Calculated properties

Calculations on beta-quartz silica with GGA-PBEsol yield a relative energy vs. the P43212 polymorph of 0.96 meV/atom. With GGA-PBE, we obtain for a 2D sheet of W2TeSe3 (remark: doubtful) a conduction band minimum below the vacuum level of 3.77 eV. Calculations on AlIn2N2As (space group P3m1) with GGA-PBEsol yield a mean atomic volume of 17.0 A^3/atom. Calculations on hafnium tetrachloride (space group P2/c) with PBE+D3(BJ) yield a lowest optical phonon frequency at Γ (imaginary shown as negative) of 38.82 cm⁻¹. Calculations on Pb2Ni3S2 (space group R-3m) with GGA-PBE (remark: doubtful: it includes the strain energy of another functional's geometry) yield a formation energy per atom of -0.31 eV per atom. Calculations on VTaSe5 (space group Pmma) with DFT-LDA yield a mean atomic volume of 23.3 A^3/atom. With HSE06@PBE, we obtain for NbTaLi2O6 (space group R-3) (at 12 GPa) a calculated direct band gap of 5.020 eV. With GGA-PBEsol, we obtain for Pt7Rh3 (space group P3m1) a mean atomic volume of 14.7 A^3/atom.